DFT results

(1 1 0) orthorhombic Hf3 O1 Zn1 surface [Cmcm], 9.6 Å thick layer by r²SCAN => electron work function 3.69 eV
(0 1 0) monoclinic C1 Fe2 Sc2 Sn2 surface [C2/m], 8.4 Å thick layer by r2SCAN+rVV10 => electron work function 3.93 eV
Ni5Cu [P4/mmm], (101) surface, 7.2 Å film by LDA => electron work function 4.57 eV
(0 1 0) double perovskite Ca2FeReO6 surface, 8.3 Å thick layer by vdW-DF2 (remark: doubtful) => electron work function 4.52 eV
PdNiSn4 [P4/mmm], (101) surface, 7.3 Å film by r²SCAN => electron work function 4.48 eV
(0 0 1) monoclinic Ge1 La1 Rh1 surface [C2/m], 10.4 Å thick layer by HSE06 => electron work function 2.53 eV
(0 1 0) monoclinic Pd5 Pt1 surface [C2/m], 8.2 Å thick layer by r2SCAN+SOC => electron work function 4.80 eV
Al1 In8, film, in (100) orientation,, approximately 10 Å thick, with Pb on the outermost In sites by GAM => electron work function 3.61 eV